When C8H6Br2HgN4 (P21/c, no. 14) is calculated with r2SCAN+rVV10, the number of 1s electrons per hydrogen atom in filled states is 0.7, the VBM-referenced center of mass of the occupied H 1s partial DOS is -6.15 eV, the number of 4p electrons per bromine atom in filled states is 5.5 and the VBM-referenced center of mass of the occupied Br 4p partial DOS is -1.53 eV.
We ran r2SCAN meta-GGA on Li2Sc(HPO4)(PO4) (P21) and found that its number of 2p electrons per oxygen atom in filled states is 5.1 and its VBM-referenced center of mass of the occupied O 2p partial DOS is -2.58 eV.
We ran r2SCAN meta-GGA on Cu3AsS4 (P-43m) and found that its number of 3d electrons per copper atom in filled states is 9.7, its EF-referenced center of mass of the occupied Cu 3d partial DOS is -2.39 eV, its number of 4s electrons per arsenic atom in filled states is 1.6, its EF-referenced center of mass of the occupied As 4s partial DOS is -12.70 eV, its number of 4p electrons per arsenic atom in filled states is 2.7 and its number of 3p electrons per sulfur atom in filled states is 4.7.
We ran r2SCAN meta-GGA on BiAgF5 (C2/c, no. 15) and found that its number of 4d electrons per silver atom in filled states is 9.4, its VBM-referenced center of mass of the occupied Ag 4d partial DOS is -2.38 eV, its number of 6s electrons per bismuth atom in filled states is 1.8, its VBM-referenced center of mass of the occupied Bi 6s partial DOS is -7.84 eV, its number of 6p electrons per bismuth atom in filled states is 0.9 and its VBM-referenced center of mass of the occupied Bi 6p partial DOS is -4.93 eV.